Computed values

Task: estimate the G₀W₀@HSE06 with spin-orbit coupling result for monoclinic As<sub>2</sub>Zn.
Answer: E<sub>inv</sub> (G0W0, negative for inverted bands) 1.16 eV and energy margin of the topological classification (G0W0) 1.16 eV

Q: What does G₀W₀@HSE06 with spin-orbit coupling give for As<sub>3</sub>Ca (P-1)?
A: The E<sub>inv</sub> (G0W0, negative for inverted bands) is 0.00 eV and the energy margin of the topological classification (G0W0) is 0.00 eV.

Task: estimate the G₀W₀@HSE06 with spin-orbit coupling result for rock salt PbTe (Fm-3m).
Answer: E<sub>inv</sub> (G0W0, negative for inverted bands) 0.36 eV and energy margin of the topological classification (G0W0) 0.36 eV

Task: estimate the G₀W₀@HSE06 with spin-orbit coupling result for Ga<sub>4</sub>Sb<sub>2</sub>SeSn (I-42m).
Answer: E<sub>inv</sub> (G0W0, negative for inverted bands) 0.65 eV and energy margin of the topological classification (G0W0) 0.65 eV

Task: estimate the G₀W₀@HSE06 with spin-orbit coupling result for Rb<sub>2</sub>Te<sub>5</sub>Th<sub>2</sub> (Cmce).
Answer: E<sub>inv</sub> (G0W0, negative for inverted bands) 0.70 eV and energy margin of the topological classification (G0W0) 0.70 eV

Task: estimate the G₀W₀@HSE06 with spin-orbit coupling result for ordered In<sub>0.75</sub>Ga<sub>0.25</sub>Te (I-42m).
Answer: E<sub>inv</sub> (G0W0, negative for inverted bands) 1.73 eV and energy margin of the topological classification (G0W0) 1.73 eV